DFT results

[r2SCAN] Cl on O's site in amorphous In-Ga-Zn oxide (In:Ga:Zn = 4:2:3) (remark: a learned potential made the glass; not checked against measurements; some of its traps are shallow in r2SCAN, and may ionise in a larger cell): standard deviation over sites of the transition level (+1/-1) = 0.22 eV
[DD-PBE0] O vacancy holding two H in amorphous In-Ga-Zn oxide (In:Ga:Zn = 2:1:1) (remark: a learned potential made the glass; not checked against measurements): standard deviation over sites of the transition level (+2/0) = 0.20 eV, standard deviation over sites of the transition level (+2/0, after any downhill hop at each charge) = 0.26 eV
[HSE06 (relaxed in HSE06)] H interstitial in low-density amorphous InGaZnO4 (5.53 g/cm³) (remark: a learned potential made the glass; not checked against measurements; the RPA puts such levels lower in energy; some of its traps are shallow in r2SCAN, and may ionise in a larger cell): standard deviation over sites of the transition level (+1/-1) = 0.19 eV, standard deviation over sites of the transition level (+1/-1, after any downhill hop at each charge) = 0.21 eV
[HSE06] interstitial H in amorphous In-Ga oxide (In:Ga = 1:2) (remark: a learned potential made the glass; not checked against measurements; the RPA puts such levels lower in energy): standard deviation over sites of the transition level (+1/-1, counting only the hydride at -1) = 0.20 eV
[HSE06] Cl occupying the oxygen site in amorphous 10:1:1 In-Ga-Zn oxide (remark: a learned potential made the glass; not checked against measurements; some sites trap no further electrons; some of its traps are shallow in r2SCAN, and may ionise in a larger cell): standard deviation over sites of the transition level (+1/-1) = 0.46 eV
[HISS] H_i in a-In-Ga-Zn-O (In:Ga:Zn = 1:4:1) (remark: a learned potential made the glass; not checked against measurements): standard deviation over sites of the transition level (+1/-1, counting only the hydride at -1) = 0.30 eV
[HSE06 (relaxed in HSE06)] F dopant at the O site of amorphous In-Ga-O with cation ratio In:Ga = 1:5 (remark: a learned potential made the glass; not checked against measurements; some of its traps are shallow in r2SCAN, and may ionise in a larger cell): standard deviation over sites of the transition level (+1/-1) = 0.27 eV
[HSE06] H at an interstitial site in a-In2O3 (remark: a learned potential made the glass; not checked against measurements; the RPA puts such levels lower in energy): standard deviation over sites of the transition level (+1/-1, counting only the hydride at -1) = 0.17 eV
[DD-PBE0] oxygen vacancy in amorphous Ga–Zn–O (Ga:Zn = 5:1) (remark: a learned potential made the glass; not checked against measurements): standard deviation over sites of the transition level (+2/0) = 0.31 eV, standard deviation over sites of the transition level (+2/0, after any downhill hop at each charge) = 0.31 eV, standard deviation over sites of the transition level (+2/0, with both charges kept at one site) = 0.30 eV
[DD-PBE0] H_i in a-In-Ga-Zn-O (In:Ga:Zn = 2:1:3) (remark: a learned potential made the glass; not checked against measurements; some of its traps are shallow in r2SCAN, and may ionise in a larger cell): standard deviation over sites of the transition level (+1/-1) = 0.21 eV, standard deviation over sites of the transition level (+1/-1, after any downhill hop at each charge) = 0.22 eV
[HISS] interstitial O in amorphous In-Ga oxide (In:Ga = 2:1) (remark: a learned potential made the glass; not checked against measurements, and a related check on crystals missed): standard deviation over sites of the transition level (0/-2) = 0.27 eV, standard deviation over sites of the transition level above valence band (0/-2) = 0.27 eV
[r2SCAN] H at an interstitial site in amorphous In-Ga oxide (In:Ga = 3:1 at. ratio) (remark: a learned potential made the glass; not checked against measurements; the RPA puts such levels lower in energy; some of its traps are shallow in r2SCAN, and may ionise in a larger cell): standard deviation over sites of the transition level (+1/-1) = 0.23 eV, standard deviation over sites of the transition level (+1/-1, after any downhill hop at each charge) = 0.18 eV, standard deviation over sites of the transition level (+1/-1, counting only the hydride at -1) = 0.19 eV
[DD-PBE0] O_i in a-In-Ga-Zn-O (In:Ga:Zn = 4:1:1) (remark: a learned potential made the glass; not checked against measurements, and a related check on crystals missed): standard deviation over sites of the transition level (0/-2) = 0.25 eV, standard deviation over sites of the transition level above valence band (0/-2) = 0.23 eV
[HSE06] an O vacancy holding two H in amorphous In-Zn oxide (In:Zn = 2:1) (remark: a learned potential made the glass; not checked against measurements; the RPA puts such levels lower in energy): standard deviation over sites of the transition level (+2/0) = 0.10 eV, standard deviation over sites of the transition level (+2/0, after any downhill hop at each charge) = 0.17 eV
[HSE06] an O vacancy in amorphous In-Ga-Zn oxide (In:Ga:Zn = 3:1:2) (remark: a learned potential made the glass; not checked against measurements; the RPA puts such levels lower in energy; leaves out sites that trap nothing; some of its traps are shallow in r2SCAN, and may ionise in a larger cell): standard deviation over sites of the transition level (+2/0) = 0.30 eV, standard deviation over sites of the transition level (+2/0, after any downhill hop at each charge) = 0.32 eV, standard deviation over sites of the transition level (+2/0, with both charges kept at one site) = 0.35 eV
[DD-PBE0] an O vacancy in amorphous In-Ga-Zn oxide (In:Ga:Zn = 1:1:4) (remark: a learned potential made the glass; not checked against measurements; some of its traps are shallow in r2SCAN, and may ionise in a larger cell): standard deviation over sites of the transition level (+2/0) = 0.37 eV, standard deviation over sites of the transition level (+2/0, after any downhill hop at each charge) = 0.33 eV, standard deviation over sites of the transition level (+2/0, with both charges kept at one site) = 0.24 eV